DFT results

| crystal | symmetry | theory | electrons per atom (filled shells, Zr 4d) | band centre from the Fermi level (filled shells, Zr 4d) [eV] | electrons per atom (filled shells, Ni 3d) | band centre from the Fermi level (filled shells, Ni 3d) [eV] | electrons per atom (filled shells, Cu 3d) | band centre from the Fermi level (filled shells, Cu 3d) [eV] |
|---|---|---|---|---|---|---|---|---|
| Al₂Cu₃NiZr₂ | P3m1 | r²SCAN | 3.2 | -2.37 | 8.8 | -2.18 | 9.6 | -3.69 |